Computed values

formula; space group; functional; calculated energy gap [eV]; experiment
Pb₂₇Sn₈MoTe₃₆; No. 25; r²SCAN+rVV10; 0.00; -
Mn₃Co₄Ge₆; No. 35; DFT-r2SCAN; 0.00; -
Sc₂FeSi₂; No. 12; DFT-PBEsol; 0.00; -
SrGaO(BO₃); No. 62; DFT-HSE06; 5.44; -
In₂BiAs; No. 115; DFT-HSE06; 0.00; -
Y2PdGa; Pmma; DFT-r2SCAN; 0.00; -
Zr3SnO7; P21; DFT-HSE06; 3.89; -
BaV₂O₆; No. 21; DFT-HSE06; 4.35; -
NaPd6As4; P-6m2; DFT-r2SCAN; 0.00; -
Sr₃Lu₄O₉; No. 148; DFT-HSE06; 4.72; -
Cu₂GeTeS₂; No. 44; DFT-HSE06; 1.00; -
ordered MgTe₀.₂₅Se₀.₅S₀.₂₅; No. 115; DFT-HSE06; 2.81; -
Cu₂ZnSiS₄; No. 7; an optimally tuned hybrid with spin-orbit coupling; 3.34; Cu2ZnSiS4 (wurtz-stannite, Pmn21): band gap = 2.97 eV (300 K, indirect)
PdV2O6; C2/c; r²SCAN+U+rVV10; 0.71; -
AuScO2; P63/mmc; DD-r²SCANH with spin-orbit coupling; 3.07; -
Sc₃IrO₇; No. 6; DFT-HSE06; 1.80; -
ZrTi7V16O56; R-3; DFT-HSE06; 3.55; -
GaOF; No. 62; DFT-HSE06; 5.01; -
Rb₂LiAlH₆; No. 164; r²SCANh; 3.67; -
Ag₃Sn₂Ge₃P₆; No. 217; HSE06 with spin-orbit coupling; 0.49; -
Sc2Co5B4; Pbam; DFT-r2SCAN; 0.00; -
Co2ZnGe2; P-3m1; DFT-r2SCAN; 0.00; -
La4Au4O11(OH); P1; DFT-r2SCAN; 0.93; -
Y₃ScO₆; No. 206; DFT-HSE06; 5.38; -